Computed values

At the HSE06+D3(BJ) level, BrClV [P3m1] (remark: not the ground state) shows a calculated bandgap of 3.75 eV.